Formula  System  Method  Length of the new Si-Cl bond in the product (shorter of two) [Å]  Length of the new Si-Cl bond in the product (longer of two) [Å]
Si(100)-(2×1) slab fully Cl-capped at the dimers, one Cl per dimer atom  etch step (*Ge)(*Si)(*SiCl)SiCl + Cl2(g) → (*Ge)(*Si)SiCl2 + *SiCl2 (Cl2 breaking the Si-Si dimer bond; Ge in place of one of the site's Si neighbours), 1.18 nm^2 surface supercell  r2SCAN+rVV10  2.11  2.12